Calculated properties

At the r2SCAN meta-GGA level, the tetragonal In5YLa4 (110) surface (P4/mmm) (5.4 Å thick film) shows a mean nearest-neighbour distance of 3.349 Å, a slab thickness d between the centres of the outermost atoms of 3.356 Å and a min. internuclear distance of 3.225 Å.

At the DFT (PBEsol) level, Ni substituting for Fe in FeSi (Pm-3m) (1 in 16) shows a spin polarization ratio near the Fermi energy of 7.92 %, a total magnetization of the cell of 1.565 μB and a max. atomic spin moment ms of 0.298 μB.

At the r2SCAN meta-GGA level, tetragonal Al5CuTa2 (P4/mmm) shows a lattice parameter along the a axis of 3.804 Å and a cell length c of 8.547 Å.

At the DFT (PBEsol) level, the tetragonal Al4AuPd (101) surface (P4/mmm) (3.4 Å thick film) (remark: doubtful) shows a density of electronic states g(E) within roughly 0.2 eV on either side of the Fermi level of 0.413 states/eV per atom.

According to N12, the orthorhombic NiMnGe (010) surface (5.4 Å thick film) has a net magnetic moment μ of 1.24 Bohr magnetons per atom.

At the HISS level, the tetragonal Sn2Rh2Sr (100) surface (I4/mmm) (6.6 Å thick film) (remark: doubtful: it includes the strain energy of another functional's geometry) shows a surface energy σ of 1.22 J/m2.

According to r2SCAN meta-GGA, neutral Ta on the Ru site (Ta_Ru) (8-fold site) in tetragonal Ru4TaTi3 (P4/mmm) (supercell of 32 atoms) has a density of electronic states g(E) within roughly 0.4 eV on either side of the Fermi level of 0.401 states/eV per atom.

At the r2SCAN meta-GGA level, a neutral O interstitial (O_i) in tetragonal GaRh6Hf (P4/mmm) (32 atoms per supercell, pure elements as reference) shows a defect formation energy of -1.05 eV.

According to r2SCAN meta-GGA, Cl-site F (F_Cl) in a sheet of ZrSe2Cl2 (x_F = 8.33%) has an IP of 6.12 eV.

At the DFT (PBEsol) level, the (100) surface of UNiSb2 (P4/nmm) (8.6 Å film) shows a mean nearest-neighbour distance of 2.695 Å, a slab thickness d between the centres of the outermost atoms of 7.006 Å and a min. internuclear distance of 2.507 Å.

At the PBEsol+D3(BJ)-ATM level, the (010) surface of KNa2P (Pmmn) (16.0 Å film) shows an IP of 2.65 eV.

According to HSE06 hybrid DFT, the tetragonal Tl2MgSiTe4 (100) surface (I-42m) (12.5 Å thick film) has a surface energy σ of 0.13 J/m2.

At the r²SCAN+D3(BJ) level, the neutral S vacancy (V_S) (site 7 of 7) in monoclinic Sn2Hf2S7Se (Pm) (supercell of 24 atoms) (remark: doubtful) shows a total magnetization of the cell of 0.222 μB and a max. atomic spin moment ms of 0.038 μB.

According to HISS, rhombohedral Al4AgLaGe2 (R-3m) has a density of electronic states g(E) within roughly 0.2 eV on either side of the Fermi level of 0.172 states/eV per atom.

At the PET-OMAD-S (machine-learned potential) level, a neutral Sr interstitial in Sr8ZnBi5 (I-4) (28-atom cell, from the pure elements) (remark: doubtful: a label or description may not fit the structure that was computed) shows a defect formation energy of 1.07 eV.

According to r²SCANh, the neutral Cd vacancy (V_Cd) (site 2 of 4) in monoclinic Zn2Cd4S5Te (Cm) (supercell of 24 atoms) (remark: doubtful: a hybrid seldom loses a moment, so this one has probably kept a false state from its start) has a calculated largest energy gap near the Fermi level of 1.851 eV, a calculated highest occupied to lowest unoccupied eigenvalue gap of 0.000 eV, a total magnetization of the cell of 0.000 μB and a max. atomic spin moment ms of 0.111 μB.

According to DD-RSH-CAM, O-site F (F_O) (5-fold site) in trigonal CrLiRbO4 (P31c) (x_F = 12.5%) has a total magnetization of the cell of 1 μB.

According to PET-OMAD-S (machine-learned potential), Sn-site In (In_Sn) (next to 2 S and 4 Se) in triclinic Sn2Pb4S3Se3 (P1) (1/4 substitution) has a substitution energy E_sub of 0.09 eV.

At the r2SCAN meta-GGA level, the (111) surface of MnIr3 (Pm-3m) (6.5 Å film) shows a mean nearest-neighbour distance of 2.654 Å, a slab thickness d between the centres of the outermost atoms of 4.577 Å and a min. internuclear distance of 2.641 Å.

According to rVV10, monoclinic Sn2ZrSSe5 (Cm) has a density of electronic states g(E) within roughly 0.4 eV on either side of the Fermi level of 0.258 states/eV per atom, a Voigt–Reuss–Hill shear modulus of 15.20 GPa, a Hill-averaged Young's modulus of 39.44 GPa and a Hill-averaged Poisson ratio of 0.298.

According to DFT (PBEsol), monoclinic InAl3Mg2Te8 (Pm) has an E_f of -0.47 eV per atom.

According to r²SCAN+D3(BJ), a sheet of Ta3Te2 (I4/mmm) (2 layers) has a mean nearest-neighbour distance of 2.877 Å, an out-of-plane distance between the outermost atoms of 15.21 Å and a mean interlayer d-spacing of 9.185 Å.

According to r²SCAN+rVV10, In-site Sn (Sn_In) (next to 2 As and 2 P) in tetragonal AlIn4PAs4 (I-4m2) (1/12 substitution) has a substitution energy E_sub of 1.40 eV.

At the DFT (PBEsol) level, the tetragonal Al3RhRu3Ti (110) surface (P4mm) (8.5 Å thick film) shows a density of electronic states g(E) within roughly 0.2 eV on either side of the Fermi level of 0.793 states/eV per atom.